With vdW-DF2, we obtain for a Nb_V center in spinel VMg2O4 (1 of 4 replaced) an electronic density of states near the Fermi level (within about 0.4 eV) of 0.285 states/eV per atom, a spin polarization ratio near the Fermi energy of 98.74 %, a cell spin magnetic moment of 4 Bohr magnetons and a maximum site-projected spin moment of 1.238 Bohr magnetons.